Simulation summary

| formula | symmetry | case | theory | remark | emission FWHM at 0 K for electron capture in charge state +2 [eV] |
|---|---|---|---|---|---|
| monoclinic HfO2 | P21/c | W on Hf's site next to interstitial H, net spin 1 μB at charge +2 and 2 μB at charge +1, in a metastable form at charge +1 | r2SCAN | the spin is unsure; the pair isn't bound at some charges; such values missed their lab check | 0.53 |